Computed values

Formula, Symmetry, System, Theory, Remark, Result
free-standing (011) slab of monoclinic (P21/c) ZrO2 with 6 cation layers, -, bare, HSE06 on r²SCAN+rVV10 geometries, not checked against measurements; the k-mesh can miss a band edge, ionisation energy (mean of both faces) 6.97 eV; electron affinity (mean of both faces) 1.69 eV; calculated band gap (counting any surface states) 5.28 eV
the gas-phase dissociative ionization e⁻ + SiCl2Br2 → SiCl2Br + Br⁺ + 2 e⁻, -, -, CCSD(T)//ωB97X-D3(BJ), not checked against measurements, thermochemical threshold energy at 0 K 15.53 eV
amorphous In-Ga-Zn-O (In:Ga:Zn = 2:1:2), -, "O atom (neighbours In at 2.14 Å (which has 5 O), In at 2.15 Å (6 O), In at 2.18 Å (6 O), Ga at 2.28 Å (5 O)), defect-free, quenched sample 4, 1 eV broadening, energy scale calibrated to ZnO's measured peak", LAK with a full core hole on r²SCAN geometries, such values missed their lab check; a learned potential made the glass, onset of the O K-edge absorption (where the cross-section reaches 0.25 Mb) 531.72 eV; centroid of the O K-edge absorption (over 528 to 548 eV) 538.02 eV; peak energy of the O K-edge absorption (1st of 4 peaks) 533.2 eV; peak energy of the O K-edge absorption (2nd of 4 peaks) 535.9 eV; peak energy of the O K-edge absorption (3rd of 4 peaks) 539.5 eV; peak energy of the O K-edge absorption (4th of 4 peaks) 546.1 eV
amorphous-phase Ga2O3, -, "Ga atom (bonded to 4 O; 3.65 Å from the defect) at an O vacancy holding two H (charge 0; as two H on metals; the missing O was bonded to 4 Ga; nearest metals Ga at 1.8 Å, Ga at 2.1 Å, Ga at 2.2 Å, Ga at 2.3 Å and Ga at 3.2 Å)", LAK on r²SCAN geometries, such values missed their lab check; a learned potential made the glass, quadrupole coupling C_Q of ⁷¹Ga -18.8 MHz
OSG (SiCOH) with two methyl groups per three Si atoms (modeled as Si27C18O45H54), -, "reaction Si-O + NH3 → Si-NH2 + H-O of one molecule with one Si-O bond, at one 1.64 Å bond picked for a low transition state, with the attacked Si bonded to 3 O and 1 C, and the leaving O to 2 Si at an angle of 130° to the bond, with the molecule beside it, before it reacts", r²SCAN+rVV10, the glass is a bond-switching model, Bader charge of the attacked Si 3.16 e; Bader charge of the leaving O -1.64 e; Bader charge of the molecule's N -1.23 e; Bader charge of the transferred H 0.41 e
bixbyite diindium trioxide, Ia-3, "Hg_In, charge +1, on the In site with 6 O at 2.13 to 2.23 Å", r2SCAN meta-GGA, such values missed their lab check, initial-state O 1s binding-energy shift from the perfect crystal (mean over 2 atoms 2.0 Å from the defect's centre) 1.65 eV; initial-state O 1s binding-energy shift from the perfect crystal (mean over 2 atoms 2.1 Å from the defect's centre) 1.43 eV; initial-state O 1s binding-energy shift from the perfect crystal (mean over 2 atoms 2.5 Å from the defect's centre) -0.08 eV; initial-state O 1s binding-energy shift from the perfect crystal (mean over 2 atoms 4.6 Å from the defect's centre) 0.46 eV
elementary step Mo(NH2)F* → MoF* + NH2* on the Mo/N termination of β-Mo2N(001), -, -, RPBE//rev-vdW-DF2, this method puts whole depositions too far uphill, reaction energy (each species adsorbed separately) 0.42 eV
NiSi2 (nickel disilicide), Fm-3m, "isolated [100] wire in vacuum, 0.61 nm in diameter,, 12 atoms per repeat, as Ni4Si8", RPBE on rescaled r²SCAN geometries, "this method missed its lab check on elements' work functions; partly reconstructed from the ideal cut; run without spin, though it may be magnetic", work function 4.67 eV
hexagonal close-packed elemental ruthenium, -, "diffusion of ruthenium-site niobium via ruthenium vacancies, path: the lowest for long-range travel", GGA-PBEsol, a rival form or path lies close; this method missed its lab check, lowest principal value of the saddle's elastic dipole less the ground state's orientation average (positive if it expands the crystal) 0.5 eV; middle principal value of the saddle's elastic dipole less the ground state's orientation average (positive if it expands the crystal) 6.8 eV; highest principal value of the saddle's elastic dipole less the ground state's orientation average (positive if it expands the crystal) 11.0 eV
Ir (iridium), Fm-3m, "He_i, another low site, He next to 3 Ir, 1.62 Å from the nearest ideal Ir site", r²SCAN+rVV10 on rescaled r²SCAN geometries, not checked against measurements, "relative energy (above r2SCAN's most stable site, which has He next to 4 Ir; without zero-point energy) 0.02 eV"
free-standing (-111) slab of monoclinic (P21/c) ZrO2 with 6 cation layers, -, "bare, doped with 2 Y for Zr and 1 O vacancy per 44 Å² cell, dopants in the second cation layer", one-shot HSE06 on r²SCAN+rVV10 orbitals and geometries, the same calculation in r2SCAN+rVV10 missed its lab check, segregation energy from the film's middle (negative if favorable) -0.249 eV per Y
near-interface Si dangling-bond defect backed by one Si and two O in SiO2 on Si(110), -, "1.4 Å into the amorphous SiO2 from interface 1, total charge -1, reaction: Si-H + H in a bond of the channel → bare Si + H2", r2SCAN meta-GGA, one path at one site in one model; the bonds that change differ from those named; the same calculation in HSE06 missed its lab check, forward barrier 1.70 eV